| Formula | Space group | System | Method | Remark | Result |
|---|---|---|---|---|---|
| bixbyite In2O3 | Ia-3 | Ga on In's site next to Ga on In's site, charge +1, spin 1/2, on the In site with 6 O at a mean 2.18 Å and the In site with 6 O at a mean 2.19 Å, about C1 symmetry, nucleus: Ga with 5 O at 1.90 to 2.06 Å, part of the defect, 2.75 Å from the atom with the most spin | PBEsol on HSE06 geometries | - | Voronoi spin population of the atom -0.003 electrons |
| O3 on the bare TiC(100) surface | - | coverage 0.82 per nm², reacted: split into 3 × O (on C and Ti), 2 O-O bonds opened | vdW-DF2 | the same calculation in r2SCAN+rVV10 missed its lab check; other products may be lower | energy change on reactive adsorption of the gas-phase molecule (negative if exothermic) -8.94 eV |
| B-O bond-breaking step in the acid hydrolysis of borosilicate glass by aqueous H3O⁺ (cluster model B(OH)2-OSi(OH)3) | - | 2 further explicit waters, etchant at 1 mol/L, associative path | ωB97M-V/SMD//B3LYP-D4 | this method missed its lab check; a structure keeps a stray imaginary mode; probably too high, as the hydronium must stay beside the bond | electronic energy of the second saddle point (H transfer) relative to the separated-reactant asymptote 11.1 kJ mol⁻¹ |
| alpha-quartz germanium dioxide | - | Ni hopping between interstitial positions, path: the lowest for long-range travel along one line, charge +2 | hybrid DFT (HSE06) | a rival form or path lies close; the supercell may bias an open shell's anisotropy; not checked against measurements | strain derivative of the migration barrier for biaxial strain in the (001) plane (tensile positive) -30 meV/%; lowest (signed) strain coefficient of the migration energy among orientations, under uniaxial tension along [100] -23 meV/%; highest change in migration barrier per unit tensile strain over all orientations, uniaxial stress along [100] 13 meV/% |